At the HSE level, B on Se's site in zinc-blende ZnSe [F-43m] (charge -1, 2 unpaired electrons) (remark: its small supercell probably lowers the symmetry; from a small supercell, whose images affect the defect strongly) shows an on-site force constant of B along the softest direction of 5.6 eV/Å², an on-site force constant of B along the intermediate principal axis of 5.6 eV/Å² and an on-site IFC of B (stiffest axis) of 12.7 eV/Å².

At the r²SCAN level, B_i in zinc-blende GaP (charge +1) shows an on-site force constant of B along the softest direction of 5.5 eV/Å², an on-site force constant of B along the intermediate principal axis of 18.7 eV/Å² and an on-site IFC of B (stiffest axis) of 25.4 eV/Å².